polar orthorhombic (Pca21) HfO2 with Sc on 12.5% of the cation sites and compensating vacancies on 3.12% of the O sites, clamped to the polar phase's (001) plane at -2% biaxial strain, in its own lowest orientation, one quasi-random Hf28Sc4O62 cell
functional: DFT-PBEsol
remark: not checked against measurements
shortest pseudocubic lattice parameter: 4.927 angstrom
intermediate axis length of the pseudocubic unit cell: 5.098 angstrom
largest pseudocubic lattice parameter: 5.230 angstrom

O-deficient orthorhombic Pca2_1 Hf0.5Zr0.5O2 with uncompensated vacancies on 1.56% of the O sites, Hf16Zr16O63 SQS supercell, one configuration, matched to the polar phase's (001) plane at 0% biaxial strain, own lowest-energy orientation
functional: DFT (LDA)
remark: not checked against measurements
shortest pseudocubic lattice parameter: 4.997 angstrom
intermediate axis length of the pseudocubic unit cell: 5.004 angstrom
largest pseudocubic lattice parameter: 5.197 angstrom